Calculated properties

Task: estimate the revPBE+D3 result for wurtzite BeO [P63mc].
Answer: static dielectric constant 7.0
As measured, it has a static permittivity of 6.7 (ceramic).

Task: estimate the B3LYP result for zinc-blende CdTe [F-43m].
Answer: static dielectric constant 11.4
Measurements on CdTe (F-43m) find a static permittivity of 10.6 (297 K, from infrared measurement).

Q: What does revPBE+D3 give for NiTa2O6 [P42/mnm] (remark: D3 may have made this false)?
A: The static dielectric constant is 32.7.
When it is measured, the static permittivity is 25 (ceramic, at microwave frequency).

Q: What does GGA-PBEsol give for InBr [Cmcm]?
A: The static dielectric constant is 41.3.
In the lab, it shows a static permittivity of 34.7.

Q: What does r2SCAN+rVV10 give for wurtzite zinc sulfide [P63mc, no. 186]?
A: The static dielectric constant is 8.3.
Measurements on ZnS (sphalerite, F-43m) find a static permittivity of 8.3 (mineral).

Q: What does GGA-PBEsol give for cubic strontium germanate?
A: The static dielectric constant is 23.3.
Experiment gives it a static permittivity of 100 (perovskite, approximate, powder compact, capacitance at 100 kHz, decompressed high-pressure phase, far-IR reflectivity and capacitance).

Q: What does revPBE give for β-silver molybdate?
A: The static dielectric constant is 16.7.
Experimentally, it has a static permittivity of 8.08 (ceramic, microwave, sintered at 450 C).

Task: estimate the r2SCAN+D4 result for sillenite-type Bi12GeO20.
Answer: static dielectric constant 35.0
Experimentally, it has a static permittivity of 40 (cubic, single crystal).

Q: What does GGA-PBEsol give for alpha-cesium chloride?
A: The static dielectric constant is 8.4.
In the lab, it shows a static permittivity of 7.2 (table mostly at 300 K).

Task: estimate the revPBE+D3 result for YIG (Y3Fe5O12) [Ia-3d, no. 230].
Answer: static dielectric constant 25.9
In the lab, it shows a static permittivity of 15 (garnet, commercial microwave garnet).

Task: estimate the BLYP result for barium nickel tantalate (Ba3NiTa2O9) [P-3m1, no. 164].
Answer: static dielectric constant 39.0
Experiment gives it a static permittivity of 23 (perovskite, ceramic, microwave frequency).

Q: What does GGA-PBE give for diopside (calcium magnesium metasilicate) [C2/c, no. 15]?
A: The static dielectric constant is 8.8.
Experiment gives it a static permittivity of 8.6 (diopside, at 1 MHz).